crystal	space group	method	calculated smallest direct band-gap energy E<sub>g</sub>,dir [eV]
disodium carbonate	P6<sub>3</sub>/mmc, #194	HSE	5.13